DFT results

Crystal, Symmetry, System, Functional, Result
MgPdAu6, "Fmmm, no. 69", -, HSE06, density of states within about 0.2 eV of the Fermi energy 0.249 states/eV per atom
HfPtNiZn, "I-4m2, no. 119", -, PET-OMat-S (machine-learned potential), K_0 168 GPa
1T-TaTe2, "P-3m1, no. 164", "free-standing 2D crystal, 1-layer", r²SCAN+D3(BJ), density of states within about 0.2 eV of the Fermi energy 0.683 states/eV per atom
Fe12CoNi3, "Pm-3m, no. 221", -, PBEsol, transverse elastic wave velocity in the polycrystal 3.237 km/s; θ_D^el 483.3 K